According to r2SCAN, monoclinic Sb6O13 in #8 has a calculated minimum direct band gap of 2.52 eV. According to HSE06, orthorhombic LuCuS2 in #62 has a calculated minimum direct band gap of 2.83 eV, a calculated density of 6.24 g cm⁻³ and a decomposition energy ΔE_d (compound minus competing phases) of -16 meV per atom. At the HSEsol level, monoclinic Li2BaMg2Te4 in #12 shows a calculated minimum direct band gap of 2.88 eV, a calculated density of 4.18 g cm⁻³ and a decomposition energy ΔE_d (compound minus competing phases) of 54 meV per atom. According to HSE06, Hf(AsO4)Cl in C2/c has a calculated minimum direct band gap of 5.97 eV.